Computed values

* amorphous GeO2-Ta2O5 (molar ratio 67.5:32.5): r2SCAN with HSE06's shift (remark: a learned potential made the glass) calculated band gap energy by the Tauc method 4.96 eV, refractive index at a wavelength of 633 nm 1.894
* amorphous La92Hf8 oxide: r2SCAN with HSE06's shift (remark: a learned potential made the glass) calculated band gap energy by the Tauc method 4.88 eV, refractive index at a wavelength of 633 nm 2.094
* amorphous La0.54Y0.24Al0.22O0.77N0.49: r2SCAN with HSE06's shift (remark: a learned potential made the glass) calculated band gap energy by the Tauc method 3.06 eV, refractive index at a wavelength of 633 nm 2.279
* amorphous Ge46Te32Si22: r2SCAN with HSE06's shift (remark: a learned potential made the glass; this method failed a lab check: Tauc gap, between like materials) calculated band gap energy by the Tauc method 0.550 eV
* amorphous Nb2O5-TiO2 (molar ratio 34.2:65.8): r2SCAN with HSE06's shift (remark: a learned potential made the glass) calculated band gap energy by the Tauc method 4.08 eV, refractive index at a wavelength of 633 nm 2.304
* amorphous HfO2-Al2O3-Ta2O5 (molar ratio 85.7:7.4:6.9): r2SCAN with HSE06's shift (remark: a learned potential made the glass) calculated band gap energy by the Tauc method 5.13 eV, refractive index at a wavelength of 633 nm 2.072
* amorphous Ta2O5-TiO2-TeO2 (molar ratio 19:8.3:72.6): r2SCAN with HSE06's shift (remark: a learned potential made the glass) calculated band gap energy by the Tauc method 3.76 eV, refractive index at a wavelength of 633 nm 2.149
* amorphous Sb23Ge9Te63Se5: r2SCAN with HSE06's shift (remark: a learned potential made the glass; this method failed a lab check: Tauc gap, between like materials) calculated band gap energy by the Tauc method 0.528 eV
* amorphous La2O3-HfO2 (molar ratio 44.9:55.1): r2SCAN with HSE06's shift (remark: a learned potential made the glass) calculated band gap energy by the Tauc method 5.21 eV, refractive index at a wavelength of 633 nm 2.068
* glassy Al0.77Hf0.23OxNy (N/(N+O) = 0.48): r2SCAN with HSE06's shift (remark: a learned potential made the glass) calculated band gap energy by the Tauc method 3.93 eV, refractive index at a wavelength of 633 nm 2.055
* amorphous Si49B21Sr15Ti15 oxide: r2SCAN with HSE06's shift (remark: a learned potential made the glass) calculated band gap energy by the Tauc method 4.74 eV, refractive index at a wavelength of 633 nm 1.642
* amorphous S77Si23: r2SCAN with HSE06's shift (remark: a learned potential made the glass; this method failed a lab check: Tauc gap, between like materials) calculated band gap energy by the Tauc method 3.02 eV
* amorphous SiO2-Na2O-ZrO2 (molar ratio 80.4:11.7:7.8): r2SCAN with HSE06's shift (remark: a learned potential made the glass) calculated band gap energy by the Tauc method 6.15 eV, refractive index at a wavelength of 633 nm 1.541
* amorphous As27S31Se28Te14: r2SCAN with HSE06's shift (remark: a learned potential made the glass; this method failed a lab check: Tauc gap, between like materials) calculated band gap energy by the Tauc method 1.38 eV
* amorphous ZrO2-TiO2 (molar ratio 64:36): r2SCAN with HSE06's shift (remark: a learned potential made the glass) calculated band gap energy by the Tauc method 4.32 eV, refractive index at a wavelength of 633 nm 2.266
* amorphous ZrO2-Al2O3 (molar ratio 82.4:17.6): r2SCAN with HSE06's shift (remark: a learned potential made the glass) calculated band gap energy by the Tauc method 5.30 eV, refractive index at a wavelength of 633 nm 2.055
* amorphous Nb2O5-Al2O3-HfO2 (molar ratio 27.7:26.2:46.2): r2SCAN with HSE06's shift (remark: a learned potential made the glass) calculated band gap energy by the Tauc method 4.43 eV, refractive index at a wavelength of 633 nm 2.014
* amorphous SiO2-P2O5-TiO2 (molar ratio 64.7:17.6:17.6): r2SCAN with HSE06's shift (remark: a learned potential made the glass) calculated band gap energy by the Tauc method 4.65 eV, refractive index at a wavelength of 633 nm 1.593
* amorphous Hf80Zr20 oxide: r2SCAN with HSE06's shift (remark: a learned potential made the glass) calculated band gap energy by the Tauc method 5.28 eV, refractive index at a wavelength of 633 nm 2.108
* amorphous Si95B5 oxynitride with 59% N: r2SCAN with HSE06's shift (remark: a learned potential made the glass) calculated band gap energy by the Tauc method 5.25 eV, refractive index at a wavelength of 633 nm 1.838
* amorphous Nb2O5-Bi2O3-La2O3 (molar ratio 52:30:18): r2SCAN with HSE06's shift (remark: a learned potential made the glass) calculated band gap energy by the Tauc method 3.93 eV, refractive index at a wavelength of 633 nm 2.245
* amorphous La2O3-HfO2 (molar ratio 46:54): r2SCAN with HSE06's shift (remark: a learned potential made the glass) calculated band gap energy by the Tauc method 5.25 eV, refractive index at a wavelength of 633 nm 2.067
* amorphous Al0.38Y0.32Si0.3O1.35N0.2: r2SCAN with HSE06's shift (remark: a learned potential made the glass) calculated band gap energy by the Tauc method 5.09 eV, refractive index at a wavelength of 633 nm 1.793
* amorphous HfO2-SrO-TiO2 (molar ratio 67:22:11): r2SCAN with HSE06's shift (remark: a learned potential made the glass) calculated band gap energy by the Tauc method 4.54 eV, refractive index at a wavelength of 633 nm 2.027
* amorphous Hf53Si47 oxynitride with 8% N: r2SCAN with HSE06's shift (remark: a learned potential made the glass) calculated band gap energy by the Tauc method 5.01 eV, refractive index at a wavelength of 633 nm 1.828
* amorphous Al0.45Si0.39B0.16O0.78N0.61: r2SCAN with HSE06's shift (remark: a learned potential made the glass) calculated band gap energy by the Tauc method 5.16 eV, refractive index at a wavelength of 633 nm 1.793
* amorphous Hf41Zr35Ti24 oxide: r2SCAN with HSE06's shift (remark: a learned potential made the glass) calculated band gap energy by the Tauc method 4.38 eV, refractive index at a wavelength of 633 nm 2.203
* amorphous Hf60Sr21Ti10Zr9 oxide: r2SCAN with HSE06's shift (remark: a learned potential made the glass) calculated band gap energy by the Tauc method 4.72 eV, refractive index at a wavelength of 633 nm 2.028
* amorphous Sb40Te36Ge24: r2SCAN with HSE06's shift (remark: a learned potential made the glass; this method failed a lab check: Tauc gap, between like materials) calculated band gap energy by the Tauc method 0.216 eV
* amorphous Se66Te19Ge9In6: r2SCAN with HSE06's shift (remark: a learned potential made the glass; this method failed a lab check: Tauc gap, between like materials) calculated band gap energy by the Tauc method 1.14 eV
* amorphous Al2O3-SrO (molar ratio 70.9:29.1): r2SCAN with HSE06's shift (remark: a learned potential made the glass) calculated band gap energy by the Tauc method 5.39 eV, refractive index at a wavelength of 633 nm 1.670
* amorphous Ta2O5-Ga2O3-BaO (molar ratio 58.8:16.7:24.6): r2SCAN with HSE06's shift (remark: a learned potential made the glass) calculated band gap energy by the Tauc method 4.82 eV, refractive index at a wavelength of 633 nm 2.025